Computed values

PET-OMat-S (machine-learned potential) gives HfTaFe4 (No. 186) (-1.5% biaxial strain in the (0001) plane) a volume of 13.2 A^3/atom.
MACE-MPA-0 (machine-learned potential) gives SiGe (P3m1) a Voigt–Reuss–Hill shear modulus of 45.01 GPa, a polycrystalline Young's modulus (Hill) of 113.4 GPa, an elastic stiffness constant C11 of 140.4 GPa, an elastic stiffness constant C12 of 53.91 GPa, an elastic stiffness constant C13 of 38.88 GPa and an elastic stiffness constant C33 of 163.4 GPa.